crystal; symmetry; functional; result
tetragonal LaRu2As2; I4/mmm; DFT-r2SCAN; "theoretical density 8.54 g/cc; formation energy ΔE_cp relative to the most competing phases 8 meV/atom; cohesive energy per atom 5.32 eV/atom; density of states at the Fermi level 0.47 per eV per atom"
TlCuThTe2Se; Cmcm; r²SCAN+rVV10; ΔH_f -0.98 eV/atom
rhombohedral ordered LuOI0.5Br0.5; R-3m; DFT-r2SCAN; "DOS effective mass of electrons m_de 2.68 m0; electron effective mass in the lightest direction 0.87 m0; electron effective mass in the heaviest direction 5.86 m0; CB to CB+1 separation ΔE at the CBM k-point 0.40 eV; hole DOS mass 1.90 m0; hole effective mass in the lightest direction 0.62 m0"
CsMnBi; P4/nmm; r²SCAN+rVV10, averaged at 300 K; direction-averaged hole mass 0.74 m0